First-principles data

Within r2SCAN+rVV10, the reaction O-H* + Ge2H6 → O-GeH3* + GeH4 (first ligand exchange; GeH3 = germyl) on hydroxylated α-phase Al2O3(0001) at 15.3 bridging OH per nm² (1.37 nm² cell) is found to have a final-state Ge–O bond length (new bond) of 1.76 Å.